DFT results

TPSS predicts that the Sr-Ca-Ni-Zn compound SrCaNi5Zn5 (Cmm2) (-1.5% axial strain in the [100] direction) has a cell volume per atom of 15.1 Å^3/atom.
PBEsol gives SnSiTe (P4/nmm) (remark: doubtful: it includes the strain energy of another functional's geometry) an E_f of 0.11 eV atom⁻¹.